Simulation summary

With DD-PBE0 on HSE06 geometries, we obtain for the nitrogen-nitrogen pair (N_O–N_O) in bixbyite diindium trioxide (charge +2, spin 1, about C2 symmetry, nucleus: In with 5 O at 2.11 to 2.20 Å and 1 N at 2.47 Å, 2.47 Å from the atom with the most spin, mean of 2 alike) (remark: the isotropic part lacks core polarization) a Fermi contact hyperfine parameter a of ¹¹⁵In of 63.4 MHz and a ¹¹⁵In dipolar hyperfine coupling T (A∥ = A_iso + 2T) of 9.38 MHz.